precursor complex in the gas-phase ligand metathesis of TaH<sub>2</sub>Cl<sub>3</sub> with AlH<sub>3</sub> giving TaH<sub>3</sub>Cl<sub>2</sub> and AlH<sub>2</sub>Cl, spin singlet / ωB97X-D3(BJ) / Ta-Cl distance (bond that the reaction breaks) 2.30 Å / Ta-Cl Mayer bond order (bond that the reaction breaks) 1.19 / Al-H distance (bond that the reaction breaks) 1.72 Å / Al-H Mayer bond order (bond that the reaction breaks) 0.40 / Ta-H distance (bond that the reaction forms) 1.88 Å / Ta-H Mayer bond order (bond that the reaction forms) 0.52